First-principles data

Task: estimate the at 0 K, r²SCAN+rVV10 result for Br7CsGaSb [Cm, monoclinic].
Answer: maximum r_ij^S 8.49 pm/V, largest n³r at constant strain 54.1 pm/V and n³r^S/ε in the optimum orientation (ε ∥ applied field) 7.82 pm/V

Task: estimate the PBEsol result for CaNi2Zn2 [I4/mmm, tetragonal] (wavelength: 633, thickness: 10).
Answer: b* value 2, CIELAB chroma 3, solar absorptance α_s (flat surface) 35 %, light transmittance τ_v of a layer of thickness 10 nm under daylight illumination 25 %, width of the hyperbolic energy window 0.00 eV and ΔR between polarizations at 633 nm 1 points

Q: What does r²SCAN give for P3Rb2 [Fmmm, orthorhombic]?
A: The formation energy from the elements is -0.57 eV per atom.

Q: What does r²SCAN+rVV10 give for BeCl3Hg [C2/m, monoclinic]?
A: The average volume per atom is 23.9 Å³ per atom.

Q: What does HSE06 give for Be2F4P2Sr3 [I4/mmm, tetragonal]?
A: The calculated E_g (direct) is 2.12 eV.

Q: What does vdW-DF-cx give for BaCaS4Sn [I-4, tetragonal]?
A: The magnetic moment is 0.00 μB per atom.

Q: What does HSE06 give for OSn [P2_1/c, monoclinic]?
A: The calculated E_g (direct) is 2.29 eV and the crystallographic density D_x is 5.32 g/cm3.
When OSn (P4/nmm) is measured, the smallest direct gap is 2.27 eV. When OSn (tetragonal, PbO (red) type, P4/nmm) is measured, the density is 6.25 g/cm³.

Task: estimate the r²SCAN result for AlO3Sc [P6_3/mmc, hexagonal].
Answer: ε_∞ 3.76, lowest zone-center optical phonon frequency 138 cm-1, highest Γ-point phonon frequency including LO–TO splitting 810 cm-1 and mean wavenumber of the polar vibrational modes 288 cm-1

Task: estimate the r²SCAN+rVV10 result for sodalite (Al3ClNa4O12Si3) (remark: without LO-TO splitting).
Answer: maximum zone-center phonon frequency (no LO-TO splitting) 1080 cm-1

Task: estimate the r²SCAN result for BeGe2MnNa [P4/nmm, tetragonal].
Answer: maximum atomic magnetic moment μ_max 3.74 Bohr magnetons, magnetization 0.00 T, abs(P(E_F)) 0.0 % and energetic preference for ferromagnetism over the lowest-lying alternative ordering -146 meV per magnetic atom

Q: What does r²SCAN give for Y4S5 [I4/m]?
A: The minimum ħω_p over polarizations is 3.52 eV, the solar absorptance α_s (flat surface) is 55 % and the light transmittance τ_v of a layer of thickness 200 nm under daylight illumination is 16 %.

Task: estimate the HSE06 result for AlBeN3W [P3m1, trigonal].
Answer: calculated E_g (direct) 2.27 eV

Task: estimate the r²SCAN result for InTe [R-3m, rhombohedral].
Answer: highest hole effective mass in any crystal direction 1.14 m_0, hole DOS mass 0.51 m_0, vertical energy spacing from the valence band edge to the next band below 1.04 eV, minimum splitting between the top two valence bands near the VBM 0.95 eV and averaged effective mass of the heavier carrier type (electron or hole) 0.29 m_0
In the lab, InTe (tetragonal, I4/mcm) shows a hole mass of 0.26 m_e.

Task: estimate the r²SCAN+rVV10 result for BaBr4In2 [C2, monoclinic].
Answer: calculated electronic band gap 1.96 eV

Q: What does PBEsol give for BiLiSe2 [R-3m, rhombohedral]?
A: The calculated electronic band gap is 0.90 eV.

Q: What does HSE06 give for Pd3Se4Tl2 [Fmmm, orthorhombic]?
A: The calculated E_g (direct) is 0.71 eV.

Q: What does r²SCAN give for ZnAlPS [R3m]?
A: The formation energy from the elements is -0.87 eV per atom.

Task: estimate the r²SCAN result for As2AuI8Li [C2, monoclinic].
Answer: magnetic moment 0.00 μB per atom

Task: estimate the HSE06 result for KLiAl2Sb2 [P-6m2].
Answer: calculated electronic band gap 0.87 eV

Task: estimate the r²SCAN result for In2S2Se2Zn [C2, monoclinic].
Answer: highest hole effective mass in any crystal direction 4.53 m_0, hole DOS mass 0.89 m_0, vertical energy spacing from the valence band edge to the next band below 0.20 eV and minimum splitting between the top two valence bands near the VBM 0.12 eV

Q: What does r²SCAN give for beta-O3Te?
A: The optical dielectric constant calculated with r2SCAN is 4.53.

Task: estimate the r²SCAN+rVV10 result for Br3Tl [R-3m, rhombohedral] (remark: without LO-TO splitting).
Answer: maximum zone-center phonon frequency (no LO-TO splitting) 168 cm-1

Task: estimate the r²SCAN, from the Fermi surface result for Mn3CuAu [I4mm].
Answer: average Drude plasma frequency 3.99 eV

Q: What does r²SCAN give for Lu2RuZn [P4/mmm, tetragonal]?
A: The crystallographic density D_x is 11.02 g/cm3, the decomposition energy (negative if stable) is 28 meV/atom, the atomization energy per atom is 4.57 eV per atom and the electronic DOS g(E_F) is 0.62 per eV per atom.

Q: What does r²SCAN, static, by perturbation theory give for BF7Pb2 [P31m, trigonal]?
A: The static Kurtz–Perry coefficient d_KP is 1.31 pm/V and the maximum static nonlinear optical coefficient d over all directions for parallel polarisations is 1.85 pm/V.

Q: What does r²SCAN with independent particles and HSE06's gap, at 589 nm give for AgAsMoO6 [Pna2_1, orthorhombic]?
A: The birefringence Δn at 589 nm for a photon energy below the direct gap is 0.232 and the index of refraction at λ = 589 nm (if hν is below the direct bandgap) is 2.17.

Q: What does r²SCAN+rVV10 give for Rb2C6H [R-3m, rhombohedral]?
A: The minimum ħω_p over polarizations is 0.91 eV, the solar absorptance α_s (flat surface) is 50 %, the localized surface plasmon resonance quality factor −ε_1/ε_2 at 1064 nm is 5.52, the spectral reflectance at 1064 nm is 64 %, the light transmittance τ_v of a layer of thickness 10 nm under daylight illumination is 95 % and the ΔR between polarizations at 1064 nm is 89 points.

Q: What does r²SCAN, from the optical spectrum give for InPd2Sr2 [C2/c, monoclinic]?
A: The free-carrier plasma energy is 2.63 eV.

Q: What does r²SCAN+rVV10 give for GePtTe [Pca2_1, orthorhombic]?
A: The formation energy from the elements is -0.50 eV per atom.

Task: estimate the r²SCAN+rVV10 result for InPS4 [I-4].
Answer: highest Γ-point phonon frequency without LO–TO splitting 550 cm-1, dominant Raman peak position (120–400 cm⁻¹ window) 273 cm-1, Raman scattering efficiency of the strongest peak in the 120–400 cm⁻¹ range 2215.4 10⁻⁹ per cm and steradian, differential Raman cross-section per unit volume summed over all non-LO lines between 120 and 400 cm⁻¹ 3593.3 10⁻⁹ per cm and steradian and area of the dominant Raman band in the 120–400 cm⁻¹ window normalised to the whole-spectrum area 47 %

Q: What does GLLB-SC give for CsAsH2 [Amm2]?
A: The calculated energy gap at the GLLB-SC level is 2.88 eV.

Q: What does r²SCAN, with a core hole give for Te7Tl9 [C2/m, monoclinic] (element: Te)?
A: The mean Te 3d5/2 core-level binding energy from core-hole calculations is 572.02 eV and the range of Te 3d5/2 core-level binding energies across sites is 1.32 eV.